First-principles data

When KCsTe (P4/nmm, No. 129) is calculated with HSE06+D3, the mean atomic volume is 43.7 A^3/atom.